[r²SCAN] InGaZnO4 (amorphous, quench rate = 270 K/ps), O atom (bonded to 1 In, 1 Ga and 1 Zn at 1.86 to 2.08 Å), quenched, defect-free, sample ID 5 (remark: such values missed their lab check; a learned potential made the glass): ¹⁷O C_Q = 2.90 MHz, EFG asymmetry parameter η = 0.73
[HSE06 on r2SCAN geometries] In-Ga-Zn oxide (amorphous, 2:1:1 metal atomic ratio), O atom (bonded to 1 In and 3 Zn; 3.60 Å from the defect) at an O vacancy holding one H (charge +1; as H on metal; the missing O was bonded to 2 In and 1 Ga; nearest metals In at 2.1 Å, In at 2.1 Å, Ga at 2.8 Å, Zn at 3.7 Å and Ga at 3.9 Å) (remark: such values missed their lab check; a learned potential made the glass; includes a lasting rearrangement of the glass): ¹⁷O C_Q = 4.75 MHz
[LAK on r2SCAN geometries] In-Ga-Zn oxide (amorphous, 1:3:2 metal atomic ratio), O atom (bonded to 1 In and 2 Zn; 3.84 Å from the defect) at interstitial H (charge -1; as a hydroxyl; nearest metals Zn at 2.4 Å, Zn at 2.5 Å, Ga at 2.5 Å, Zn at 2.8 Å and In at 3.1 Å) (remark: such values missed their lab check; a learned potential made the glass; metals trap two of the electrons, and in HSE06 such forms are almost never as stable as charge +1; includes a lasting rearrangement of the glass): ¹⁷O C_Q = 5.06 MHz
[HSE06 on r2SCAN geometries] amorphous InZnO_x (In/Zn = 2/1), O atom (bonded to 2 In and 2 Zn at 1.96 to 2.14 Å), quenched, defect-free, sample ID 1 (remark: such values missed their lab check; a learned potential made the glass): ¹⁷O C_Q = 2.68 MHz
[LAK on r2SCAN geometries] amorphous InZnO_x (In/Zn = 1/1), O atom (bonded to 3 In and 1 Zn; 3.25 Å from the defect) at an O vacancy holding one H (charge +1; as H on metal; the missing O was bonded to 1 In and 3 Zn; nearest metals Zn at 1.7 Å, In at 2.2 Å, Zn at 2.4 Å, Zn at 2.5 Å and In at 3.3 Å) (remark: such values missed their lab check; a learned potential made the glass): ¹⁷O C_Q = -1.76 MHz
[HSE06 on r2SCAN geometries] In-Ga-Zn oxide (amorphous, 4:2:3 metal atomic ratio), O atom (bonded to 2 In and 2 Ga at 1.94 to 2.22 Å), quenched, defect-free, sample ID 1 (remark: such values missed their lab check; a learned potential made the glass): ¹⁷O C_Q = 3.05 MHz
[LAK on r2SCAN geometries] amorphous InGaO_x (In/Ga = 1/1), O atom (bonded to 2 In and 1 Ga; to 2 In and 2 Ga without the defect; 1.82 Å from the defect) at an O vacancy holding one H (charge +1; as H on metal; the missing O was bonded to 2 In and 2 Ga; nearest metals In at 2.2 Å, Ga at 2.4 Å, Ga at 2.4 Å, In at 2.8 Å and Ga at 3.4 Å) (remark: such values missed their lab check; a learned potential made the glass): ¹⁷O C_Q = 5.25 MHz
[HSE06 on r2SCAN geometries] In-Ga-Zn oxide (amorphous, 5:1:3 metal atomic ratio), O atom (bonded to 2 In and 2 Zn; 3.98 Å from the defect) at an O vacancy holding one H (charge -1; as H on metal; the missing O was bonded to 2 In, 1 Ga and 1 Zn; nearest metals In at 1.8 Å, In at 1.9 Å, In at 2.7 Å, In at 3.3 Å and Ga at 3.6 Å) (remark: such values missed their lab check; a learned potential made the glass; it may ionize in a larger cell; metals trap two of the electrons, and in HSE06 such forms are almost never as stable as charge +1): ¹⁷O C_Q = -2.16 MHz
[LAK on r2SCAN geometries] amorphous In-Ga oxide (In:Ga = 1:5), O atom (bonded to 2 In and 2 Ga; 3.58 Å from the defect) at an O vacancy holding two H (charge +2; as one H on metal and a hydroxyl; the missing O was bonded to 1 In and 3 Ga; nearest metals Ga at 1.9 Å, Ga at 2.2 Å, Ga at 2.3 Å, In at 2.5 Å and Ga at 3.6 Å) (remark: such values missed their lab check; a learned potential made the glass): ¹⁷O C_Q = -2.39 MHz
[r²SCAN] amorphous Ga2O3, O atom (neighbours Ga at 1.84 Å (which has 4 O), Ga at 1.87 Å (4 O), Ga at 2.08 Å (5 O); 3.33 Å from the defect) at an O vacancy (charge +2; the missing O was bonded to 3 Ga; nearest metals Ga at 2.2 Å, Ga at 2.3 Å, Ga at 2.7 Å, Ga at 3.3 Å and Ga at 3.8 Å) (remark: such values missed their lab check; a learned potential made the glass): ¹⁷O C_Q = 5.34 MHz, EFG asymmetry parameter η = 0.42
[r²SCAN] amorphous InGaO_x (In/Ga = 1/2), O atom (bonded to 2 In and 2 Ga; 3.23 Å from the defect) at interstitial H (charge -1; as H on metal; nearest metals In at 1.8 Å, In at 2.0 Å, Ga at 2.8 Å, In at 3.0 Å and In at 3.6 Å) (remark: such values missed their lab check; a learned potential made the glass; usually not the lowest form at this charge; includes a lasting rearrangement of the glass): ¹⁷O C_Q = 2.88 MHz, EFG asymmetry parameter η = 0.50